{"compound": "HfZrO4", "space_group": "Pc", "system": "Y on Zr's site next to a vacancy of O, polar orthorhombic phase, Hf and Zr in alternate (001) planes, charge 0, spin 1/2, on the O site with 1 Hf and 2 Zr at a mean 2.11 Å, about C1 symmetry, nucleus: O with 2 Zr at 2.10 to 2.36 Å and 2 Hf at 2.17 to 2.20 Å, 2.2 Å from the atom with the most spin", "method": "hybrid DFT (HSE06)", "a_iso(¹⁷O) [MHz]": -13.0, "axial component of the ¹⁷O hyperfine tensor, (A∥ − A_iso)/2 [MHz]": -4.71, "Voronoi spin population of the atom [electrons]": 0.073, "s-projected spin magnetization within the atom's PAW sphere [electrons]": 0.001, "atomic p spin population ρp (PAW sphere) [electrons]": 0.018}
{"compound": "monoclinic hafnia", "space_group": "P2₁/c, no. 14", "system": "osmium replacing hafnium (OsHf), charge -3, spin 1/2, about C1 symmetry, nucleus: O with 3 Hf at 2.05 to 2.14 Å, 3.21 Å from the atom with the most spin", "method": "PBEsol on HSE06 geometries", "remark": "this charge is never the stable one", "a_iso(¹⁷O) [MHz]": -1.30, "axial component of the ¹⁷O hyperfine tensor, (A∥ − A_iso)/2 [MHz]": -0.95, "nuclear quadrupole coupling constant of ¹⁷O [MHz]": 0.76, "Voronoi spin population of the atom [electrons]": 0.006}